DFT results

VPO5 (P4/nmm); rVV10 (remark: without LO-TO splitting); maximum zone-center phonon frequency (no LO-TO splitting): 1059 cm^-1
YNi4Ga (Cmmm); DFT (LDA); electronic DOS in a window of about ±0.2 eV centered on the Fermi energy: 0.510 states/eV per atom